At the r²SCAN+rVV10 level, FrCl4 [P1] shows an average electron effective mass of 0.42 m_0.
At the r²SCAN level, Mn2Pd6Cu [P42/mnm] shows a PDOS(EF) of manganese 3d orbitals per eV per atom of Mn of 0.11, a PDOS(EF) of palladium 4d orbitals per eV per atom of Pd of 0.30 and a PDOS(EF) of copper 3d orbitals per eV per atom of Cu of 0.090.
At the r²SCAN+U level, KMn(HCO2)3 [C2/c] shows a magnetic moment of 0.0 μB/atom.
According to r²SCAN+U+rVV10 shifted to the HSE06 gap, Tl2MnSnI6 [R3] has a n(0) of 2.42, a high-frequency relative permittivity of 5.84, a RI at 589 nm of 2.65, a zero-frequency electronic birefringence Δn(0) of 0.064, a birefringence (λ = 589 nm) of 0.078 and a direct absorption onset at α = 1 μm⁻¹ of 2.77 eV.